Calculated properties

At the HSE06 level, a (110) slab of Rb$_2$PdH$_2$ (space group #139) (9.0 Å thick layer) shows an IP of 3.44 eV.
According to r²SCAN+SOC, the (010) surface of ZnWO4 (space group P21/c) (9.3 Å film) has an IP of 7.84 eV.
According to HSE06, a (11$\bar{2}$0) slab of In$_4$AlN$_2$As$_3$ (space group #160) (7.8 Å thick layer) has an IP of 5.41 eV.
According to PBEsol, a (001) slab of SrOsO$_3$ (space group #12) (8.2 Å thick layer) has an IP of 4.11 eV.